Within rVV10, Ge2Se3 in R-3m is found to have a cell volume per atom of 23.3 Å³/atom.
ordered ZrTiGe0.5Si0.5 in P4mm (+2% biaxial strain in the (001) plane) was studied in OFR2, where its cell volume per atom equals 18.1 Å³/atom.